Compound & Space group & System & Functional & Remark & Result \\
\hline
Sr$_{3}$GeS & Pm-3m, #221 & - & r2SCAN & - & volume 35.0 Å3/atom \\
Gd$_{3}$Pd$_{3}$AlGa$_{2}$ & Amm2, #38 & - & PET-OMat-S (machine-learned potential) & - & modulus of rigidity (Hill average) 25.76 GPa; aggregate Young's modulus Y (VRH) 70.29 GPa; Poisson's ratio (Voigt–Reuss–Hill average) 0.364; polycrystalline longitudinal sound velocity 3.748 km/s; transverse elastic wave velocity in the polycrystal 1.732 km/s; Debye temperature (elastic) 212.0 K \\
TiAgAl$_{3}$ & P3m1, #156 & P = 20 GPa & PBEsol & - & near-Fermi-level density of states (DOS, window half-width ≈ 0.2 eV) 0.563 states/eV per atom \\
Cu2ZnBr2I2 & P1 & - & HSE06 & without LO-TO splitting & maximum zone-center phonon frequency (no LO-TO splitting) 193 cm-1 \\
CsAuBr2 & P4/nmm & - & r2SCAN & - & min. optical phonon freq. at Γ (imag. as negative) -36.34 cm-1 \\
Hg$_{2}$Mg$_{2}$S$_{3}$Te & P4mm, #99 & - & PET-OMat-S (machine-learned potential) & - & volume 23.5 Å3/atom \\
In$_{4}$B$_{2}$P$_{5}$As & P3m1, #156 & - & SevenNet-0+D3(BJ) (machine-learned potential) & without LO-TO splitting & maximum zone-center phonon frequency (no LO-TO splitting) 556 cm-1 \\
CaV$_{2}$O$_{6}$ & P-31m, #162 & - & HSE06 & - & volume 11.8 Å3/atom \\
ZrCo5NiGe6 & Cmm2 & +1% biaxial strain in the (010) plane & PBEsol & - & net spin moment 0.02 μ_B/atom \\
Ca$_{3}$Al$_{3}$Sn$_{2}$NbO$_{14}$ & P321, #150 & - & LDA & - & average electron effective mass 0.51 m0 \\
cubic perovskite KMgCl$_{3}$ & - & - & HSE03 & - & calculated bandgap energy 5.54 eV \\
MgCd$_{2}$HgS$_{4}$ & I-42m, #121 & uniaxial strain ε = -0.8% along [100] & PBEsol & - & average electron effective mass 0.14 m0 \\
LaTaN2O & Fmmm & started as Fmmm & RPA@r²SCAN & - & enthalpy of formation -2.06 eV per atom \\
ordered Ga$_{0.625}$Al$_{0.375}$As & Cm, #8 & P = 8 GPa & PET-OMat-S (machine-learned potential) & - & volume 21.4 Å3/atom \\
Pt$_{5}$Pd$_{2}$Zn & I4/mmm, #139 & - & optPBE-vdW & - & calculated bandgap energy 0.00 eV \\
atokite (Pd$_{3}$Sn) & - & - & r2SCAN & - & R at 589 nm 68.86 %; index of refraction at 589 nm 3.047; extinction coefficient k at 589 nm 4.771; extinction coefficient k at 193 nm 1.714 \\